{"formula": "α-Zn2V2O7", "sg": "C2/c", "xc": "DFT (PBEsol)", "remark": "doubtful", "conduction-band effective mass [m₀]": 2.53}
{"formula": "La₂MgBaO₅", "sg": "Immm", "xc": "rSCAN", "conduction-band effective mass [m₀]": 0.85}
{"formula": "kyanite (Al₂SiO₅)", "xc": "DFT (r2SCAN)", "conduction-band effective mass [m₀]": 0.42}
{"formula": "Sn₂SeTe", "sg": "Cm", "case": "-1% uniaxial strain along [100]", "xc": "rev-vdW-DF2", "conduction-band effective mass [m₀]": 0.17}
{"formula": "chalcopyrite magnesium silicon phosphide", "case": "-4.5% uniaxial strain along [110], other dimensions held", "xc": "DFT (PBEsol)", "conduction-band effective mass [m₀]": 0.34}
{"formula": "Sn₂ZrHfO₈", "sg": "Pm", "xc": "DFT (r2SCAN)", "conduction-band effective mass [m₀]": 0.50}
{"formula": "ZnSr₂H₆", "sg": "P-3m1", "xc": "M06-SX", "conduction-band effective mass [m₀]": 0.35}
{"formula": "ZrHfBa₂F₁₂", "sg": "C222", "case": "+1.5% biaxial strain in the (100) plane, other dimensions held", "xc": "DFT (PBEsol)", "remark": "doubtful", "conduction-band effective mass [m₀]": 8.08}
{"formula": "Zn2HfPbO6", "sg": "R3", "xc": "DFT (PBEsol)", "conduction-band effective mass [m₀]": 0.26}
{"formula": "GaLi₃H₆", "sg": "C2/m", "xc": "MS2", "conduction-band effective mass [m₀]": 0.48}
{"formula": "ScLuLa₂O₆", "sg": "P-6m2", "xc": "MS2", "conduction-band effective mass [m₀]": 0.53}
{"formula": "Sc₂Mg₂O₅", "sg": "P6₃/mmc", "xc": "MS2", "conduction-band effective mass [m₀]": 0.80}